Simulation summary

* AgCu2PO4 (I-42m): DFT (r2SCAN) V/N 12 Å³ per atom